Calculated properties

r2SCAN+rVV10 run on Ir(111) with 0.25 ML of adsorbed N (remark: the added element's arrangement is assumed) finished: d-band centre of top-layer Ir relative to the Fermi level = -2.42 eV